In at the Mo(001)/TiN(001) coincidence interface, most stable site, one solute atom per 0.79 nm², matched at 8:9 surface cells, rotated by 45°, TiN strained by -0.7% and -0.7%
functional: r2SCAN
remark: an idealized interface, with no sites tried inside the TiN
shortest In-Mo distance from the solute: 2.76 Å
shortest In-Ti distance from the solute: 2.76 Å
shortest In-N distance from the solute: 3.34 Å
Bader charge of the In solute: -0.39 e
Hirshfeld magnetic moment of the In solute: 0.00 μB
Voronoi volume of the In solute: 17.3 Å³

In at the Σ3 (111)[1-10] symmetric tilt grain boundary in bcc Mo, most stable site, one solute atom per 0.69 nm²
functional: r2SCAN
shortest In-Mo distance from the solute: 2.87 Å
Bader charge of the In solute: -0.04 e
Voronoi volume of the In solute: 19.0 Å³